Computed values

We ran LC-ωPBE-D3(BJ)/SMD//B3LYP-D4 with no outer waters and a literature proton hydration energy on the aqueous half-reaction [Fe(C2H3O2)(H2O)5]²⁺ + e⁻ ⇌ [Fe(C2H3O2)(H2O)5]⁺ (ligand, in any protonation state: acetate) (remark: the same calculation in ωB97M-V/SMD missed its lab check; the method's mean absolute error on like measurements is 0.44 V) and found that its standard electrode potential vs SHE is 1.43 V.
When the aqueous half-reaction [Ce(C4H4O6)(H2O)6]²⁺ + e⁻ ⇌ [Ce(C4H4O6)(H2O)6]⁺ (ligand, in any protonation state: L-tartrate) is calculated with r²SCAN-D4/SMD//B3LYP-D4 with 12 explicit outer waters (remark: the method's mean absolute error on like measurements is 0.30 V; Ce's f orbital was held fixed, which can move it by several kJ/mol), the standard electrode potential vs SHE is 0.62 V.
We ran ωB97M-V/SMD//B3LYP-D4 with 12 explicit outer waters plus a DLPNO-CCSD(T) correction found without them on the aqueous half-reaction [SnF(OH)3(H2O)2] + 2 H⁺ + 2 e⁻ ⇌ [SnF(OH)(H2O)2] + 2 H2O (remark: the method's mean absolute error on like measurements is 0.09 V) and found that its standard electrode potential vs SHE is 0.10 V.
When the aqueous half-reaction [Cu(C2H8N2)2(H2O)2]²⁺ + e⁻ ⇌ [Cu(C2H8N2)2]⁺ + 2 H2O (ligand, in any protonation state: ethylenediamine) is calculated with r²SCAN-D4/SMD//B3LYP-D4 with no outer waters and a literature proton hydration energy (remark: the same calculation in ωB97M-V/SMD missed its lab check; the method's mean absolute error on like measurements is 0.26 V), the standard electrode potential vs SHE is -0.52 V.
We ran ωB97M-V/C-PCM//B3LYP-D4 with no outer waters and a literature proton hydration energy on the aqueous half-reaction [MoO(OH)3(H2O)] + H2O + e⁻ ⇌ [Mo(OH)5(H2O)]⁻ (remark: the same calculation in ωB97M-V/SMD missed its lab check) and found that its standard electrode potential vs SHE is -0.90 V.
When the aqueous half-reaction [Fe(C6H5N3)(H2O)5]³⁺ + e⁻ ⇌ [Fe(C6H5N3)(H2O)5]²⁺ (ligand, in any protonation state: benzotriazole) is calculated with LC-ωPBE-D3(BJ)/SMD//B3LYP-D4 with no outer waters and a literature proton hydration energy (remark: the same calculation in ωB97M-V/SMD missed its lab check; the method's mean absolute error on like measurements is 0.44 V), the standard electrode potential vs SHE is 1.92 V.
When the aqueous half-reaction [SbOF2(OH)3]²⁻ + 2 H⁺ + 2 e⁻ ⇌ [SbF2(OH)3]²⁻ + H2O is calculated with PBE0-D3(BJ)/SMD//B3LYP-D4 with no outer waters (remark: the same calculation in ωB97M-V/SMD missed its lab check; the method's mean absolute error on like measurements is 0.38 V), the standard electrode potential vs SHE is 0.46 V.
We ran PBE0-D3(BJ)/SMD//B3LYP-D4 with no outer waters and a literature proton hydration energy on the aqueous [NiF₂(H₂O)₄]⁺/[NiF₂(H₂O)₄] redox couple (remark: the same calculation in ωB97M-V/SMD missed its lab check; the method's mean absolute error on like measurements is 0.38 V) and found that its standard electrode potential vs SHE is 2.28 V.
When the aqueous half-reaction [Ru(NO3)(H2O)5]²⁺ + e⁻ ⇌ [Ru(NO3)(H2O)5]⁺ (ligand, in any protonation state: nitrate) is calculated with PBE0-D3(BJ)/SMD//B3LYP-D4 with 12 explicit outer waters (remark: the method's mean absolute error on like measurements is 0.19 V), the standard electrode potential vs SHE is 0.27 V.
When the aqueous half-reaction [VOCl(OH)(H2O)2] + H2O + H⁺ + e⁻ ⇌ [VCl(OH)2(H2O)3] is calculated with ωB97M-V/SMD//B3LYP-D4 with no outer waters (remark: this method missed its lab check; the method's mean absolute error on like measurements is 0.49 V), the standard electrode potential vs SHE is 0.50 V.
We ran DLPNO-CCSD(T)/CBS//B3LYP-D4 plus ωB97M-V/SMD solvation with no outer waters on the aqueous half-reaction [Au(OH)2(H2O)2]⁺ + 2 H⁺ + 2 e⁻ ⇌ [Au(H2O)2]⁺ + 2 H2O (remark: the same calculation in ωB97M-V/SMD missed its lab check; the method's mean absolute error on like measurements is 0.29 V) and found that its standard electrode potential vs SHE is 1.44 V.
We ran ωB97M-V/SMD//B3LYP-D4 with 12 explicit outer waters plus a DLPNO-CCSD(T) correction found without them on the aqueous half-reaction [SnF2(OH)2(H2O)2] + 2 H⁺ + 2 e⁻ ⇌ [SnF2(H2O)] + 3 H2O (remark: the method's mean absolute error on like measurements is 0.09 V) and found that its standard electrode potential vs SHE is 0.10 V.
When the aqueous half-reaction [MoCl5(H2O)] + e⁻ ⇌ [MoCl5(H2O)]⁻ is calculated with PBE0-D3(BJ)/SMD//B3LYP-D4 with 12 explicit outer waters (remark: the method's mean absolute error on like measurements is 0.19 V; a species often fell apart among outer waters), the standard electrode potential vs SHE is 1.60 V.
When the aqueous half-reaction [CoF4(H2O)2]⁻ + e⁻ ⇌ [CoF4(H2O)2]²⁻ is calculated with ωB97M-V/SMD//B3LYP-D4 with 12 explicit outer waters (remark: the method's mean absolute error on like measurements is 0.19 V), the standard electrode potential vs SHE is 1.41 V.
When the aqueous half-reaction [AuCl(H2O)3]²⁺ + 2 e⁻ ⇌ [AuCl(H2O)] + 2 H2O is calculated with ωB97M-V/SMD//B3LYP-D4 with 12 explicit outer waters (remark: the method's mean absolute error on like measurements is 0.19 V), the standard electrode potential vs SHE is 1.43 V.
When the aqueous half-reaction [Sn(C2O4)(OH)2(H2O)2] + 2 H⁺ + 2 e⁻ ⇌ [Sn(C2O4)(H2O)2] + 2 H2O (ligand, in any protonation state: oxalate) is calculated with r²SCAN-D4/SMD//B3LYP-D4 with 12 explicit outer waters (remark: the method's mean absolute error on like measurements is 0.30 V), the standard electrode potential vs SHE is 0.07 V.